Computed values

Task: estimate the LDA result for Cr2 Ir5 Ru1 (space group I4/mmm) (remark: doubtful: it includes the strain energy of another functional's geometry).
Answer: energy of mixing from CrIr3 and CrRu3 in the Pm-3m structure -12.49 meV/atom